compound	symmetry	system	method	remark	result
interstitial O₂ molecule in amorphous In-Ga-Zn oxide (In:Ga:Zn = 1:4:1)	-	at a site beside a void where it rests at charge 0 as a triplet O2 molecule, with O bonded to Zn at 2.37 Å, and O bonded to Zn at 2.50 Å, Fermi level at the conduction band minimum, against O2 gas	HSE06	a learned potential made the glass; not checked against measurements, and a related check on crystals missed; without dispersion; one site in one model	E_form, charge state 0 0.89 eV; E_form, charge state -1 -0.12 eV; E_form, charge state -2 -0.40 eV
otherwise H-covered Ge(110)	-	reaction SbH3(g) → SbH2* + H* (dissociative adsorption) at two bonded surface atoms (bare Ge and bare Ge), 1.36 nm² cell	transition-state theory on r²SCAN+rVV10	this method missed its lab check on barriers	log rate (base 10, s⁻¹ per free site) with the gas at 1 Torr as the initial state, at 300 °C 3.0; log rate (base 10, s⁻¹ per free site) with the gas at 1 Torr as the initial state, at 400 °C 2.9; log rate (base 10, s⁻¹ per free site) with the gas at 1 Torr as the initial state, at 500 °C 2.9; log10 k (s⁻¹) for barrier crossing from the adsorbed state, 300 °C 8.2; log10 k (s⁻¹) for barrier crossing from the adsorbed state, 400 °C 8.8; log10 k (s⁻¹) for barrier crossing from the adsorbed state, 500 °C 9.3
dangling bond on an As atom bonded to one Al, one Ga and one In, near the interface of Al₂O₃ with As-terminated In₀.₅Ga₀.₅As(001)	-	1.0 Å into the In0.5Ga0.5As from interface 2, the lower As-terminated (001) face of In0.5Ga0.5As against Al2O3, total charge 0, reaction: As-H + HF → As-F + H2	r2SCAN	one path at one site in one model; an end point may not be fully relaxed; more than one step, with one saddle converged; not checked against measurements	activation energy of the reverse reaction 0.09 eV
OH- and H-passivated Si(100)-(2×1) with one of each on every dimer and the OH groups lined up on a single side of the row	-	reaction Si-H* + Ru(EtCp)2 → Si-Ru(EtCp)* + EtCpH (Ru(EtCp)2 = bis(ethylcyclopentadienyl)ruthenium) at a full inhibitor layer of (dimethylamino)trimethylsilane (bound by SiMe3(NMe2) + H* → SiC3H9* + C2H7N; 3.4 per nm²), 1.18 nm² supercell, gas pressure 10 Pa	transition-state theory on rev-vdW-DF2//r²SCAN+rVV10	not checked against measurements; crowded by its periodic images; from a constrained structure, not a true saddle; the final products' energy is unknown; with estimated vibrations	log₁₀ of the net reaction rate per surface site (s⁻¹) at 150 °C, side reactions ignored -88.8; log₁₀ of the net reaction rate per surface site (s⁻¹) at 250 °C, side reactions ignored -72.4; log₁₀ of the net reaction rate per surface site (s⁻¹) at 350 °C, side reactions ignored -61.3
the Σ21 (541)[-111] symmetric tilt grain boundary in fcc Ir	-	-	RPBE	not checked against measurements; the work of separation may be too high; may not be converged	work of separation, W_sep 3.56 J m-2
HfO₂ in the antipolar Pbca structure with a cation-site Sn doping level of 25%	-	fully relaxed, single Hf₂₄Sn₈O₆₄ SQS	r²SCAN+rVV10	not checked against measurements	smallest pseudocubic lattice constant 4.991 Å; pseudocubic lattice parameter bpc, with apc ≤ bpc ≤ cpc 5.049 Å; longest edge of the pseudocubic cell 5.208 Å
hydrogenated amorphous silicon carbide (SiC:H) with 42% H (modelled as Si40C44H60)	-	reaction Si-CH3 + H2 → Si-H + CH4 of one molecule with one Si-CH3 bond, at one 1.88 Å bond picked for a low transition state and for a low product, with the attacked Si bonded to 2 C and 2 Si, and the leaving C to 3 H and 1 Si at angles of 108°, 109° and 114° to the bond	r²SCAN on r²SCAN+rVV10 geometries	the same calculation in r2SCAN+rVV10 missed its lab check on reaction energies; the glass is a bond-switching model	final-state energy relative to the free reactant molecule and pristine glass (by-product in the gas phase, negative if exoergic) -0.69 eV
hydroxylated α-cristobalite SiO₂(101) (single silanols, 4.9 OH/nm²)	-	C atom (in C9H17HfN2O3; bonded to H and 2 C; C-C 1.34 to 1.48 Å) of the adsorbed product of the step O-Hf(C5H5)(NMe2)2* + O3 → O-Hf(NMe2)2(C5H5O3)* (earlier: HfCp(NMe2)3 binds at O-H and loses NMe2 as HNMe2), coverage = 0.61/nm2	r²SCAN+rVV10	the product may have lower forms	carbon–hydrogen bond length 1.09 Å; height along the surface normal, measured from the adsorbate-free slab's topmost heavy atom 2.8 Å
reaction RuO* → Ru* + O* on Ru/Si-terminated CsCl-type RuSi(110)	-	-	optB88-vdW//rev-vdW-DF2	the same calculation in rev-vdW-DF2 missed its lab check	forward activation barrier from the adsorbed reactant 0.60 eV
H atom transfer from adsorbed CH₃C(CH₂)N to the Al-terminated Al₃Ta(110) surface, leaving CH₃C(CH)N*	-	-	harmonic transition-state theory on optB88-vdW//rev-vdW-DF2	the same calculation in rev-vdW-DF2 missed its lab check on barriers	log10 of the forward rate constant in s⁻¹ at 200 °C -0.3; log10 of the forward rate constant in s⁻¹ at 300 °C 2.0; log10 of the forward rate constant in s⁻¹ at 400 °C 3.6; base-10 logarithm of the per-site reverse rate constant in s⁻¹ at 300 °C and unit coverages 4.2
CH₃C(C)C(a) → CH₂C(C)C(a) + H(a) on the Ni(111) facet	-	-	rev-vdW-DF2	-	stretched C-H bond length in the TS geometry (bond breaking) 1.55 Å; transition-state imaginary-mode wavenumber with immobile slab atoms, sign dropped 949 cm-1; net Bader charge on the adsorbate in the activated complex -0.95 e; ZPE difference between transition state and initial state -0.16 eV
tetragonal Ge₂LaRu₂	I4/mmm	at the r2SCAN equilibrium geometry	r2SCAN	-	Fermi velocity averaged over the Fermi surface 5.75 ×10⁵ m/s
amorphous In-Ga-Zn oxide (In:Ga:Zn = 10:1:1)	-	In atom (neighbours O at 2.07, 2.08 and 2.09 Å; nearest metal In at 3.20 Å; 1.69 Å from the defect) with the most spin in its sphere at an O vacancy (charge +1; the missing O was bonded to 3 In; nearest metals In at 1.7 Å, In at 2.1 Å, In at 2.7 Å, In at 3.0 Å and In at 3.5 Å)	r2SCAN	not checked against measurements; a learned potential made the glass; the structure isn't a minimum in HSE06; this method's Ga and In couplings were 30 to 70% too small in two measured radicals; the isotropic part lacks core polarization; this form is never the stable one in HSE06	isotropic hyperfine parameter a for In-115 2895 MHz; weakest principal hyperfine coupling to the indium-115 nucleus 2801 MHz; principal ¹¹⁵In hyperfine coupling constant of intermediate magnitude 2803 MHz; principal value of A(¹¹⁵In) with the largest magnitude 3082 MHz
substrate-free 1L 2H-WS₂ containing an intralayer S interstitial	-	-	HSE06	the same atoms are lower as another defect; such values missed their lab check	ε(0/-1) − Ev 2.40 eV; Ec − ε(0/-1) -0.04 eV; CTL (0/-1) w.r.t. vacuum -3.71 eV; ε(-1/-2) − Ev 2.57 eV; Ec − ε(-1/-2) -0.21 eV; CTL (-1/-2) w.r.t. vacuum -3.54 eV
amorphous multicomponent oxide with In, Ga and Zn cations in a mole ratio of 5:1:3	-	In atom (bonded to 5 O; 2.95 Å from the defect) at an O vacancy (charge +2; the missing O was bonded to 1 Ga and 2 Zn; nearest metals Zn at 2.4 Å, Zn at 2.5 Å, Ga at 2.7 Å, In at 2.9 Å and Ga at 3.4 Å)	HSE06 on r²SCAN geometries	such values missed their lab check, which had only other elements; a learned potential made the glass	¹¹⁵In C_Q 271 MHz
gallium(III) phosphide (GaP)	-	V_Ga-Hᵢ pair, charge 0, C3v symmetry, local vibrational mode: the 2nd highest of 2, a bend or wag of H across its bond to P, 2-fold degenerate	r2SCAN	a nearby empty level may soften the modes too much; less sure, as it changed much in a smaller cell	Δω_harm (H→D at the defect) -159.0 cm-1; harmonic isotopic frequency ratio ω_H/ωD (D substituted for the H atom of the defect) 1.341